Formula  Symmetry  Theory  Remark  Formation energy referenced to the I-42m phases of Cu2CdSnS4 and Cu2CdHfS4 [meV per atom]
Cd2Cu4HfS8Sn  Amm2  vdW-DF  doubtful: it includes the strain energy of another functional's geometry  0.629